First-principles data

When a neutral S atom on N's site in clean Ga-adatom GaN(000-1)-(2×2) surface (cell cross-section 1.05 nm² parallel to the surface) is calculated with RPBE//r2SCAN+rVV10 (remark: r2SCAN+rVV10 missed its lab check; the polar slab has an unscreened field; the reference has a trapped carrier, so it depends on that one's depth), the segregation energy from the fifth atomic plane to a site in the topmost plane that bears an adatom (negative means favourable) is -1.60 eV, the segregation energy E(threefold top-layer site) − E(atomic layer 5) is -1.66 eV and the segregation energy from the fifth to the third atomic layer (negative if favorable) is -1.13 eV.